Calculations on the reaction B(C2H5)3(g) → B(C2H5)2* + C2H5* (dissociative adsorption; B(C2H5)2 goes to the N atom and C2H5 to the Ga atom) at two top atoms that surface each other across a trough (bare Ga and bare N) on clean GaN(10-10) surface (1.32 nm² cell) with rev-vdW-DF2//r²SCAN+rVV10 (remark: not checked against measurements) yield an adsorption energy before reaction (negative if bound) of -1.42 eV and a reaction energy (from the separated reactants to the product) of -1.62 eV.
Calculations on the etch step CH2F2(g) → CH2F (on 1 Si) + F (on 1 Si) (CH2F2 breaking its C-F bond) on bare Si(100), with buckled dimers (p(2×2)) (1.18 nm² cell) with rev-vdW-DF2//r²SCAN+rVV10 (remark: not checked against measurements) yield an adsorption energy before reaction (negative if bound) of -0.24 eV, a reaction energy (from the separated reactants to the product) of -2.85 eV and a reaction energy (from the separated reactants to the product, at the best site found) of -2.78 eV.
With RPBE//r²SCAN+rVV10, we obtain for the reaction Al(CH3)3(g) → Al(CH3)2* + CH3* (dissociative adsorption; Al(CH3)2 goes to the C atom and CH3 to the Si atom) at two bonded surface atoms (bare Si and bare C) on 4H-polytype SiC(11-20) otherwise covered by H (1.07 nm² cell) (remark: not checked against measurements) an adsorption energy before reaction (negative if bound) of 0.15 eV and a reaction energy (from the separated reactants to the product) of -1.84 eV.
With rev-vdW-DF2//r²SCAN+rVV10, we obtain for the reaction B2H6(g) → BH3* + BH3(g) (dissociative adsorption; one BH3 stays on the Si atom) at the two atoms of one dimer (bare Si and bare As) on H/Si(001)-(2×1), H-covered everywhere but the reaction site (2.36 nm² cell) (remark: not checked against measurements) an adsorption energy before reaction (negative if bound) of -0.22 eV and a reaction energy (from the separated reactants to the separated products) of 1.06 eV.
With RPBE//r²SCAN+rVV10, we obtain for the etch step Br2(g) → Br (on 1 Hf and 1 O) + Br (on 2 Hf) (Br2 breaking its Br-Br bond) on m-HfO2(001), clean surface (1.06 nm² cell) (remark: not checked against measurements; the surface is metastable, as it has a lower form) an adsorption energy before reaction (negative if bound) of -0.34 eV and a reaction energy (from the separated reactants to the product) of -0.16 eV.
With RPBE//r²SCAN+rVV10, we obtain for the reaction SiMe3(NMe2) → SiMe3* + NMe2* (dissociative adsorption) on Ru(0001) clean surface (1.01 nm² cell) (remark: not checked against measurements) an adsorption energy before reaction (negative if bound) of 0.72 eV and a reaction energy (from the separated reactants to the product) of 0.26 eV.
With HSE06-D3(BJ)//r²SCAN+rVV10, we obtain for the etch step (*O)3Si(OH) + H2O(g) → (*O)2Si(OH)2 + *OH (H2O breaking the Si-O back bond) on amorphous SiO2 surface with 4.1 OH nm⁻² (at a site where one Si atom starts bonded to O at 1.59, O at 1.61, O at 1.64, O at 1.65 Å, 1.45 nm² cell) (remark: not checked against measurements; one patch of a glass that a learned potential made; one site of one small amorphous model; the surface is metastable, as it has a lower form) an adsorption energy before reaction (negative if bound) of -0.74 eV, a reaction energy (from the separated reactants to the product) of -1.13 eV and a reaction energy (from the separated reactants to the product, at the best site found) of -1.26 eV.
Calculations on the ligand transfer F* + SOCl2 → Cl* + SOFCl, which hands Cl to a top Hf atom (originally bonded to 6 F) on HfF4 (100) (1.52 nm² cell) with rev-vdW-DF2//r²SCAN+rVV10 (remark: not checked against measurements) yield an adsorption energy before reaction (negative if bound) of -0.86 eV, a reaction energy (from the separated reactants to the separated products) of 0.27 eV, a reaction energy (from the separated reactants to the adsorbed products, before desorption) of -0.04 eV and a desorption energy of the gaseous product of 0.31 eV.
Calculations on the reaction MoO2Cl2 → MoO2Cl* + Cl* (dissociative adsorption) on Au(111) clean surface (1.16 nm² cell) with RPBE//r²SCAN+rVV10 (remark: not checked against measurements) yield an adsorption energy before reaction (negative if bound) of 0.44 eV and a reaction energy (from the separated reactants to the product) of 1.22 eV.
Calculations on the ligand transfer O* + Hacac → O-H* + acac*, which hands acac to a top Ti atom (originally bonded to 5 O) on (110) face of rutile TiO2 without adsorbates (1.15 nm² cell) with HSE06-D3(BJ)//r²SCAN+rVV10 (remark: not checked against measurements; sensitive to the slab's thickness) yield an adsorption energy before reaction (negative if bound) of -1.69 eV and a reaction energy (from the separated reactants to the product) of -2.32 eV.
With RPBE//r²SCAN+rVV10, we obtain for the reaction MoO2Cl2 → MoO2Cl* + Cl* (dissociative adsorption) on InGaZnO4 (amorphous, bare surface) (1.16 nm² cell) (remark: not checked against measurements; one patch of a glass that a learned potential made) an adsorption energy before reaction (negative if bound) of -0.86 eV, a reaction energy (from the separated reactants to the product) of -0.76 eV and a reaction energy (from the separated reactants to the product, at the best site found) of -1.82 eV.
With rev-vdW-DF2//r²SCAN+rVV10, we obtain for the reaction SiHCl3(g) + H* → SiHCl2* + HCl(g) (exchange with a surface group; the two bonds swap partners) at a surface Ge atom on H-terminated Ge(110) (1.36 nm² cell) (remark: not checked against measurements) an adsorption energy before reaction (negative if bound) of -0.26 eV, a reaction energy (from the separated reactants to the separated products) of 0.55 eV, a reaction energy (from the separated reactants to the adsorbed products, before desorption) of 0.34 eV and a desorption energy of the gaseous product of 0.21 eV.
Calculations on the reaction O-SiMe3* + AlMe3 → O-AlMe2* + SiMe4 (inhibitor's displacement; following O-H* + SiMe3(NMe2) → O-SiMe3* + HNMe2; the grafted Si is bonded to one O of the surface) on α-phase Al2O3(0001) surface after hydroxylation, with an areal density of bridging OH of 15.3 nm⁻² (1.37 nm² cell) with rev-vdW-DF2//r²SCAN+rVV10 (remark: not checked against measurements) yield an adsorption energy before reaction (negative if bound) of -0.47 eV and a reaction energy (from the separated reactants to the separated products, at the best site found) of -1.34 eV.
Calculations on the reaction BH3(g) → BH2* + H* (dissociative adsorption) at the two atoms of one dimer (bare Si and bare Si) on clean Si(001)-(2×1) with one Sb substituted at the closest like top-layer site that is not bonded to the reaction site (2.36 nm² cell) with RPBE//r²SCAN+rVV10 (remark: not checked against measurements) yield an adsorption energy before reaction (negative if bound) of -1.68 eV and a reaction energy (from the separated reactants to the product) of -1.66 eV.
With RPBE//r²SCAN+rVV10, we obtain for the reaction SiHCl3(g) → SiHCl2* + Cl* (dissociative adsorption) at the two atoms of one dimer (bare Si and bare Si) on Si(001)-(2×1) with H on the surrounding sites and one subsurface P atom right under the reaction site (2.36 nm² cell) (remark: not checked against measurements) an adsorption energy before reaction (negative if bound) of 0.27 eV and a reaction energy (from the separated reactants to the product) of -0.62 eV.
Calculations on the reaction Si3H8(g) + H* → Si2H5* + SiH4(g) (exchange with a surface group; the molecule's Si atom gives one of its own H atoms to the leaving group, and takes the surface's) at a surface Ge atom next to Si on Si(001) surface with a 2×1 surface unit cell and H termination (2.36 nm² cell) with RPBE//r²SCAN+rVV10 (remark: not checked against measurements) yield an adsorption energy before reaction (negative if bound) of 0.45 eV, a reaction energy (from the separated reactants to the separated products) of -0.04 eV, a reaction energy (from the separated reactants to the adsorbed products, before desorption) of 0.15 eV and a desorption energy of the gaseous product of -0.19 eV.
Calculations on the etch step HBr(g) → Br (on 1 Ga) + H (on 1 O) (HBr splitting its H-Br bond, starting over Ga and O) on fluorinated β-Ga2O3(010), with 2.9 terminal F and 8.7 bridging F per nm² (1.37 nm² cell) with r²SCAN+rVV10 (remark: not checked against measurements; the surface is metastable, as it has a lower form) yield an adsorption energy before reaction (negative if bound) of -0.77 eV, a reaction energy (from the separated reactants to the product) of -0.85 eV and an energy of the same dissociation (from the separated reactants to its lowest product found, which may be bonded otherwise than in the equation) of -1.20 eV.
Calculations on the etch step (*N)2(*NH)SiCl + HF(g) → (*N)2(*NH)SiF + HCl(g) (HF replacing Cl) on (0001) surface of β-Si3N4 terminated by Cl (6.0 nm⁻²) and NH (6.0 nm⁻²) (1.50 nm² cell) with RPBE//r²SCAN+rVV10 (remark: not checked against measurements) yield an adsorption energy before reaction (negative if bound) of 0.00 eV, a reaction energy (from the separated reactants to the separated products) of -0.74 eV, a reaction energy (from the separated reactants to the adsorbed products, before desorption) of -0.68 eV and a desorption energy of the gaseous product of -0.06 eV.
Calculations on the ligand transfer F* + SOCl2 → Cl* + SOFCl, which hands Cl to a top Zn atom (originally bonded to 4 F and 1 O) on fluorinated wurtzite ZnO(10-10), with 11.9 F per nm² (1.34 nm² cell) with r²SCAN+rVV10 (remark: not checked against measurements; the surface is metastable, as it has a lower form) yield an adsorption energy before reaction (negative if bound) of -0.61 eV, a reaction energy (from the separated reactants to the adsorbed products, before desorption) of -0.47 eV and a reaction energy (from the separated reactants to the separated products, in the surface's lowest form found) of -0.63 eV.
Calculations on the reaction Ga(CH3)3(g) → Ga(CH3)2* + CH3* (dissociative adsorption; Ga(CH3)2 goes to the N atom and CH3 to the Ga atom) at two bonded surface atoms (bare Ga and bare N) on clean GaN(10-10) with one In atom substituted at the nearest same-type surface site not bonded to the reaction site (1.32 nm² cell) with HSE06-D3(BJ)//r²SCAN+rVV10 (remark: not checked against measurements) yield an adsorption energy before reaction (negative if bound) of -1.85 eV and a reaction energy (from the separated reactants to the product) of -2.67 eV.
With HSE06-D3(BJ)//r²SCAN+rVV10, we obtain for the reaction OH* + MeSO3H → O3SMe* + H2O (surface group's replacement) on hydroxylated monoclinic ZrO2(-111) with 4.5×10¹⁴ cm⁻² bridging OH groups (1.33 nm² cell) (remark: not checked against measurements) an adsorption energy before reaction (negative if bound) of -1.43 eV.
Calculations on the reaction O-H* + ZnCl2 → O-ZnCl* + HCl (first ligand exchange) on hydroxylated rutile SnO2(110) with 4.7 on-top OH and 4.7 bridging OH per square nanometre (1.29 nm² cell) with rev-vdW-DF2//r²SCAN+rVV10 (remark: not checked against measurements; sensitive to the slab's thickness) yield an adsorption energy before reaction (negative if bound) of -1.15 eV, a reaction energy (from the separated reactants to the separated products) of 0.08 eV, a reaction energy (from the separated reactants to the adsorbed products, before desorption) of -0.34 eV and a desorption energy of the gaseous product of 0.42 eV.